{"compound": "a Si dangling bond (backed by two Si and one O) near the interface of HfO2/SiO2 on Si(001) (model 2)", "system": "0.6 Å into the Si from interface 1, the upper (001) face of Si against SiO2", "method": "TASK", "remark": "one site in one model; the same calculation in HSE06 failed its lab check", "Fermi energy relative to the Si VBM at which charge states 0 and -1 are equally stable [eV]": 0.84}
{"compound": "a Si vacancy near the interface of Si3N4 on Si(001)", "system": "3.8 Å into the Si from interface 2, at a site bonded to 4 Si", "method": "TASK", "remark": "one site in one model; one charge is only metastable; includes a wider rearrangement of the stack; the same calculation in HSE06 missed its lab check", "Fermi energy relative to the Si VBM at which charge states -1 and -2 are equally stable [eV]": 1.17}
{"compound": "H_i in the interfacial region of SiO2 on Si(111)", "system": "5.3 Å inside a-SiO2 from interface 2, coordinated by 1 O (q = +1) or 1 Si (q = -1)", "method": "r²SCAN", "remark": "one site in one model; a metastable level in HSE06; the same calculation in HSE06 missed its lab check", "Fermi energy relative to the Si VBM at which charge states 0 and -1 are equally stable [eV]": 0.40}
{"compound": "Si monovacancy near the interface between Si4O5N2 and Si(001)", "system": "1.8 Å into the Si from interface 2, Si coordination 4", "method": "r²SCAN", "remark": "one site in one model; one charge is only metastable; includes a wider rearrangement of the stack; the same calculation in HSE06 missed its lab check", "Fermi energy relative to the Si VBM at which charge states +2 and 0 are equally stable [eV]": -0.31}